Computed values

a-InGaZnO<sub>4</sub> obtained at a quenching rate of 3 K ps⁻¹, In atom (bonded to 6 O; 3.85 Å from the defect) at interstitial H (charge +1; as a hydroxyl; nearest metals Zn at 2.6 Å, Ga at 2.6 Å, Zn at 2.7 Å, In at 2.8 Å and In at 3.2 Å) by LAK on r²SCAN geometries (remark: such values missed their lab check, which had only other elements; a learned potential made the glass; includes a lasting rearrangement of the glass) -> indium-115 quadrupolar coupling C_Q 266 MHz